{"compound": "PtAgCuAl3", "space_group": "Pmm2, No. 25", "method": "HISS", "average DOS within approximately ±0.2 eV of the Fermi level [states/eV per atom]": 0.302}
{"compound": "PdTe5", "space_group": "P2/m, No. 10", "system": "+5.4% shear strain between [100] and [010]", "method": "r2SCAN meta-GGA", "average DOS within approximately ±0.2 eV of the Fermi level [states/eV per atom]": 0.356, "strain-induced change in total energy [meV atom⁻¹]": 5.953, "shearing stress (τ) [GPa]": 1.286}
{"compound": "Mo2RhCo", "space_group": "Pmmm", "system": "+3.6% uniaxial strain along [001], other dimensions held", "method": "HSE06 hybrid DFT", "average DOS within approximately ±0.2 eV of the Fermi level [states/eV per atom]": 0.412, "average vF [10⁵ m/s]": 6.571, "strain-induced change in total energy [meV atom⁻¹]": 28.66, "uniaxial stress (tension positive) [GPa]": 18.10}
{"compound": "InAgSn8", "space_group": "C222, No. 21", "method": "r2SCAN meta-GGA", "average DOS within approximately ±0.2 eV of the Fermi level [states/eV per atom]": 0.465}
{"compound": "Ti4TaW3Al2", "space_group": "P4mm, No. 99", "method": "r2SCAN meta-GGA", "average DOS within approximately ±0.2 eV of the Fermi level [states/eV per atom]": 0.699}
{"compound": "AlZr4InC2", "space_group": "P-6m2, No. 187", "method": "HSEsol", "average DOS within approximately ±0.2 eV of the Fermi level [states/eV per atom]": 0.233}
{"compound": "Mn3BiI3", "space_group": "Pm, No. 6", "system": "on the lattice of Zn3BiI3", "method": "DFT-LDA", "average DOS within approximately ±0.2 eV of the Fermi level [states/eV per atom]": 0.968, "spin polarisation near the Fermi level [%]": -74.11, "largest local spin magnetic moment μ_spin [μ_B]": 4.238}
{"compound": "FeCo3Cu2", "space_group": "P2/m", "method": "optB86b-vdW", "average DOS within approximately ±0.2 eV of the Fermi level [states/eV per atom]": 1.051, "spin polarisation near the Fermi level [%]": -65.51, "largest local spin magnetic moment μ_spin [μ_B]": 2.379}